Task: estimate the PBEsol result for Ru on Cu's site in CuAl2 (I4/mcm) (remark: not checked against measurements).
Answer: formation energy relative to that of Ru's most stable site (extreme Cu-rich limit, where a native defect costs no energy) 0.00 eV, formation energy relative to that of Ru's most stable site (extreme Al-rich limit, where a native defect costs no energy) 0.00 eV and formation energy relative to that of Ru's most stable site (chemical potentials midway between their two extremes) 0.00 eV

Task: estimate the PBEsol result for a Ru substitutional on Si in TiSi₂ (titanium disilicide) (Fddd) (lattice parameters ordered a < b < c) (remark: not checked against measurements).
Answer: formation energy relative to that of Ru's most stable site (extreme Ti-rich limit, where a native defect costs no energy) 0.08 eV, formation energy relative to that of Ru's most stable site (extreme Si-rich limit, where a native defect costs no energy) 5.37 eV and formation energy relative to that of Ru's most stable site (chemical potentials midway between their two extremes) 2.72 eV

Q: What does r2SCAN give for a Ru substitutional on Si in CoSi₂ (cobalt disilicide) (Fm-3m) (remark: not checked against measurements)?
A: The formation energy relative to that of Ru's most stable site (extreme Co-rich limit, where a native defect costs no energy) is 0.87 eV, the formation energy relative to that of Ru's most stable site (extreme Si-rich limit, where a native defect costs no energy) is 1.78 eV and the formation energy relative to that of Ru's most stable site (chemical potentials midway between their two extremes) is 1.10 eV.

Q: What does RPBE give for Ru on Al's site in Ni2Al3 (P-3m1) (the 2d Al site) (remark: not checked against measurements)?
A: The formation energy relative to that of Ru's most stable site (extreme Ni-rich limit, where a native defect costs no energy) is 2.23 eV, the formation energy relative to that of Ru's most stable site (extreme Al-rich limit, where a native defect costs no energy) is 3.07 eV and the formation energy relative to that of Ru's most stable site (chemical potentials midway between their two extremes) is 2.52 eV.

Q: What does r2SCAN give for Ru on Al's site in Mo3Al (Pm-3n) (remark: not checked against measurements)?
A: The formation energy relative to that of Ru's most stable site (extreme Mo-rich limit, where a native defect costs no energy) is 0.00 eV, the formation energy relative to that of Ru's most stable site (extreme Al-rich limit, where a native defect costs no energy) is 2.44 eV and the formation energy relative to that of Ru's most stable site (chemical potentials midway between their two extremes) is 1.06 eV.

Task: estimate the PBEsol result for Ru on Si's site in CoSi (P213) (remark: not checked against measurements; it's magnetic in only some functionals).
Answer: formation energy relative to that of Ru's most stable site (extreme Co-rich limit, where a native defect costs no energy) 0.55 eV, formation energy relative to that of Ru's most stable site (extreme Si-rich limit, where a native defect costs no energy) 4.63 eV and formation energy relative to that of Ru's most stable site (chemical potentials midway between their two extremes) 2.59 eV

Q: What does r2SCAN give for a Ru substitutional on Cu in Cu-Al compound CuAl (C2/m) (the 4i Cu position whose shortest interatomic distance is 2.49 Å, to Al, lattice parameter β = 125°) (remark: not checked against measurements)?
A: The formation energy relative to that of Ru's most stable site (extreme Cu-rich limit, where a native defect costs no energy) is 0.00 eV, the formation energy relative to that of Ru's most stable site (extreme Al-rich limit, where a native defect costs no energy) is 0.00 eV and the formation energy relative to that of Ru's most stable site (chemical potentials midway between their two extremes) is 0.00 eV.

Task: estimate the PBEsol result for a Ru substitutional on Rh in RhAl (rhodium aluminide) (Pm-3m) (remark: not checked against measurements).
Answer: formation energy relative to that of Ru's most stable site (extreme Rh-rich limit, where a native defect costs no energy) 0.00 eV, formation energy relative to that of Ru's most stable site (extreme Al-rich limit, where a native defect costs no energy) 0.00 eV and formation energy relative to that of Ru's most stable site (chemical potentials midway between their two extremes) 0.00 eV

Task: estimate the RPBE result for Ru on Al's site in Al3Sc (Pm-3m) (remark: not checked against measurements).
Answer: formation energy relative to that of Ru's most stable site (extreme Al-rich limit, where a native defect costs no energy) 0.37 eV, formation energy relative to that of Ru's most stable site (extreme Sc-rich limit, where a native defect costs no energy) 0.00 eV and formation energy relative to that of Ru's most stable site (chemical potentials midway between their two extremes) 0.00 eV

Q: What does RPBE give for a Ru substitutional on Al in Al₃Zr (zirconium trialuminide) (I4/mmm) (Al on 4d in the ideal crystal, tetragonal D0_23 polymorph) (remark: not checked against measurements)?
A: The formation energy relative to that of Ru's most stable site (extreme Al-rich limit, where a native defect costs no energy) is 1.46 eV, the formation energy relative to that of Ru's most stable site (extreme Zr-rich limit, where a native defect costs no energy) is 0.04 eV and the formation energy relative to that of Ru's most stable site (chemical potentials midway between their two extremes) is 0.04 eV.